First-principles data

monoclinic La₂WO₆ (space group P2₁/c), neutral Vac_La defect, 36-atom simulation cell, with respect to the elemental phases / HSE / E_f 13.1 eV
Cd4Zn3Se2Te5 (space group R3m), neutral Cd vacancy (next to 4 Te), 42-atom cell / GGA-PBEsol (remark: doubtful) / total spin magnetic moment of the cell 0.207 μB / largest single-site spin moment (m_max) 0.030 μB
orthorhombic Sr₂ZnPAs(100) surface (space group Cmc2₁), t_film = 8.4 Å / optB88-vdW / electron affinity 2.9 eV
orthorhombic TiCo₆Al₅(010) surface (space group Cmmm), t_film = 18.1 Å / MACE-MPA-0 (machine-learned potential) / surface energy γ 2.0 J/m²
tetragonal zirconium monosulfide (space group P4/nmm), Br_S defect, 1/16 substitution / r²SCAN / ΔE_sub 2.1 eV
tetragonal Cs₂PbCl₂Br₂(100) surface (space group I4/mmm), t_film = 8.4 Å / GGA-PBEsol / electron affinity 2.6 eV
orthorhombic TaMoS₄ (space group Pmma), atomically thin sheet, 1-layer slab / r²SCAN+D3(BJ) / near-Fermi-level density of states (DOS, window half-width ≈ 0.2 eV) 0.396 states/eV per atom
TiGa2F8 (space group C2/m), (010) surface, 10.3 Å film / r²SCAN+SOC (remark: doubtful: it includes the strain energy of another functional's geometry) / surface energy γ 0.4 J/m²
hexagonal Y₂CS (space group P6₃/mmc) / SevenNet-0 (machine-learned potential) / volume 19 Å³/atom
monoclinic Nb₂WSi₃Ge₃ (space group C2) / r²SCAN / density 8.293 g/cc / average nearest-neighbor distance ⟨dNN⟩ 2.595 Å / unit cell dimension a 4.820 Å / cell length b 8.421 Å / lattice constant c 6.629 Å / β angle of the conventional unit cell 90.03 °
tetragonal CaPt₂ZnSi (space group P4/nmm) / r²SCAN / unit cell dimension a 4.130 Å / lattice constant c 10.46 Å
tetragonal europium dicarbide(100) surface (space group I4/mmm), t_film = 9.5 Å / MACE-MPA-0 (machine-learned potential) / surface energy γ 1.2 J/m²
tetragonal ScPd₄Au₃ (space group I4/mmm) / r²SCAN / theoretical E_gap 0.0 eV
orthorhombic Y₂Au₄ZnGa₃ (space group C222), Ni_Au defect (site 2 of 3), 1/12 substitution / optPBE-vdW / near-Fermi-level density of states (DOS, window half-width ≈ 0.4 eV) 0.508 states/eV per atom
tetragonal AgCuAl₂Te₄(100) surface (space group I-42m), t_film = 6.1 Å / r²SCAN / IP 5.3 eV
monoclinic BaIrPtS₄O₂ (space group C2) / optB86b-vdW / near-Fermi-level density of states (DOS, window half-width ≈ 0.4 eV) 0.686 states/eV per atom